We ran HSEsol on hexagonal LuIr₂Al₃ (space group P6/mmm) and found that its computed bandgap is 0.00 eV.